First-principles data

Formula & Case & Functional & Remark & Result \\
\hline
wurtzite CoO(0001) with 5.7 bridging OH per nm² (a model of cobalt's native oxide) & reaction RuCpEt(CO)2 → Ru(C5H5)Et(CO)* + CO (RuCpEt(CO)2 = dicarbonyl(cyclopentadienyl)(ethyl)ruthenium), 1.40 nm² cell & optB88-vdW//r2SCAN+rVV10 & not checked against measurements; this method nearly closes the oxide's gap & reaction energy from the separated reactants to the adsorbed products 0.08 eV \\
amorphous SiO$_{2}$ with 4.1 OH/nm² & tricarbonyl(trimethylenemethane)ruthenium adsorbed on a full inhibitor layer of benzoic acid (bound by PhCOOH + OH* → C7H5O2* + H2O; 3.4 per nm²), less one molecule per cell,, supercell area of 1.45 nm² & transition-state theory on r2SCAN+rVV10 & not checked against measurements; one patch of a glass that a learned potential made; the slab has a lower form; with estimated vibrations & activation energy of non-dissociative desorption at 250 °C (Arrhenius) 0.71 eV; log10(ν$_{des}$ / s⁻¹) for desorption of the intact molecule at 250 °C 17.6; log10 of the molecular desorption rate constant in s⁻¹ at 150 °C 9.1; log10 of the molecular desorption rate constant in s⁻¹ at 250 °C 10.8; log10 of the molecular desorption rate constant in s⁻¹ at 350 °C 11.8 \\
clean (100)-oriented TiN surface & Mo(CO)6 adsorbed on a full inhibitor layer of acetylacetone (enol) (bound by Hacac → C5H7O2* + ½ H2; 3.4 per nm²), supercell area of 1.78 nm² & r2SCAN+rVV10 & its electronic state is in doubt & minimum O(molecule)–H(inhibitor) distance 2.62 Å; z(Mo, precursor) − z(top heavy atom, undisturbed layer) 3.9 Å; Bader charge of the adsorbate -0.12 e \\
W(110) (clean surface) & dimethylbis(methylcyclopentadienyl)hafnium adsorbed on a full inhibitor layer of bis(dimethylamino)dimethylsilane (bound by SiMe2(NMe2)2 → SiC4H12N* + C2H6N*; 1.3 per nm²), supercell area of 1.48 nm² & r2SCAN+rVV10 & not checked against measurements & molecular adsorption energy, E(surface + molecule) − E(surface) − E(molecule) -0.70 eV \\
amorphous HfO$_{2}$ with 6.7 OH/nm² & reaction C7H5O2* + H* → PhCOOH at a full inhibitor layer of benzoic acid (bound by PhCOOH + OH* → C7H5O2* + H2O; 5.0 per nm²), supercell area of 1.19 nm² & transition-state theory on rev-vdW-DF2//r2SCAN+rVV10 & r2SCAN+rVV10 missed its lab check on layers' densities and losses; one patch of a glass that a learned potential made; the loss may only thin the layer & log10 of the net turnover frequency in s⁻¹ at 150 °C, neglecting competing reactions 3.3; log10 of the net turnover frequency in s⁻¹ at 250 °C, neglecting competing reactions 6.3; log10 of the net turnover frequency in s⁻¹ at 350 °C, neglecting competing reactions 7.8; log10 of the net turnover frequency in s⁻¹ at 450 °C, neglecting competing reactions 8.7 \\
amorphous TiO2 with 4.1 OH per nm² & TiCl4 adsorbed on a full inhibitor layer of (dimethylamino)trimethylsilane (bound by SiMe3(NMe2) + H* → SiC3H9* + C2H7N; 3.4 per nm²), 1.46 nm² cell & optB88-vdW//r2SCAN+rVV10 & not checked against measurements; one patch of a glass that a learned potential made & molecular adsorption energy, E(surface + molecule) − E(surface) − E(molecule) -0.99 eV \\
Mo(110), with half a layer of O in threefold hollows (2×1) & reaction HfCp(NMe2)3 → Hf(C5H5)(NMe2)2* + NMe2* (HfCp(NMe2)3 = (cyclopentadienyl)tris(dimethylamido)hafnium), 1.12 nm² cell & r2SCAN+rVV10 & crowded by its periodic images & q$_{Bader}$ of the reacting Mo atom at the transition state 0.70 e; q$_{Bader}$ of the reacting Hf atom at the transition state 2.47 e; q$_{Bader}$ of the reacting N atom at the transition state -1.19 e \\
amorphous Al2O3 with 7.2 OH per nm² & MoOF4 adsorbed on a full inhibitor layer of acetylacetone (enol) (bound by Hacac + OH* → C5H7O2* + H2O; 3.6 per nm²), less one molecule per cell,, 1.11 nm² cell, gas at 10 Pa & transition-state theory on rev-vdW-DF2//r2SCAN+rVV10 & not checked against measurements; one patch of a glass that a learned potential made; the slab has a lower form; with estimated vibrations & common logarithm of the fraction of sites occupied by the intact molecule at equilibrium at 400 °C, disregarding reactions -6.7 \\
Cu(111) (clean surface) & reaction C8H20NSi* → CH2* + C7H18NSi* at a full inhibitor layer of butyl(dimethylamino)dimethylsilane (bound by SiMe2(nBu)(NMe2) → SiC8H20N* + ½ H2; 1.3 per nm²), supercell area of 1.48 nm² & transition-state theory on optB88-vdW//r2SCAN+rVV10 & r2SCAN+rVV10 missed its lab check on layers' densities and losses; an unconfirmed saddle; other bonds change too; the saddle may be that of another motion; with estimated vibrations & Arrhenius activation energy of the forward reaction at 250 °C 1.62 eV; log10 of the forward rate coefficient in s⁻¹ at 250 °C -2.1; log10 of the site-normalized forward reaction rate in s⁻¹ at 250 °C, treating the reaction as irreversible -2.1 \\
Ru(0001) (clean surface) & reaction Ru(tmm)(CO)3 → C7H5O3Ru* + H* (by C-H scission; Ru(tmm)(CO)3 = tricarbonyl(trimethylenemethane)ruthenium) at a full inhibitor layer of butyltrihydroxysilane (bound by Si(nBu)(OH)3 → SiC4H11O3* + ½ H2; 5.1 per nm²), less one molecule per cell,, 1.57 nm² periodic slab, gas held at 10 Pa & transition-state theory on rev-vdW-DF2//r2SCAN+rVV10 & not checked against measurements; an unconfirmed saddle; assumes that the H is carried off; the reference layer relaxed to a lower form; with estimated vibrations & log10 of the net turnover frequency in s⁻¹ at 150 °C, neglecting competing reactions -14.1; log10 of the net turnover frequency in s⁻¹ at 250 °C, neglecting competing reactions -11.7; log10 of the net turnover frequency in s⁻¹ at 350 °C, neglecting competing reactions -10.0 \\
amorphous WO3 with 4.1 OH per nm² (a model of tungsten's native oxide) & reaction O-[C6H11]* + HfCl4 → O-HfCl3* + [C6H11]Cl at a full inhibitor layer of 3-hexyne (bound by hexyne + H* → C6H11*; 2.7 per nm²), 1.46 nm² cell, gas at 10 Pa & transition-state theory on rev-vdW-DF2//r2SCAN+rVV10 & not checked against measurements; from a constrained structure, not a true saddle; one patch of a glass that a learned potential made; the separated products may be too high; with estimated vibrations & log10 of the net turnover frequency in s⁻¹ at 150 °C, neglecting competing reactions -19.1; log10 of the net turnover frequency in s⁻¹ at 250 °C, neglecting competing reactions -15.7; log10 of the net turnover frequency in s⁻¹ at 350 °C, neglecting competing reactions -13.3 \\
amorphous Si$_{3}$N$_{4}$ surface with 4.3 NH$_{2}$ nm⁻² and 4.3 NH nm⁻² & reaction [C2H3O2]* + MoCp2H2 → H* + [C2H3O2]MoH(C5H5)2 (MoCp2H2 = bis(cyclopentadienyl)dihydridomolybdenum) at a full inhibitor layer of acetic acid (bound by AcOH + NH2* → C2H3O2* + NH3; 4.3 per nm²), less one molecule per cell,, supercell area of 1.16 nm² & r2SCAN+rVV10 & not checked against measurements; a higher saddle may lie on the way; an unconfirmed saddle; its edge-sharing tetrahedra may be unusually reactive; one patch of a glass that a learned potential made; the slab has a lower form & saddle-point energy relative to the isolated reactants 2.26 eV; energy barrier with respect to the adsorbed state 3.13 eV \\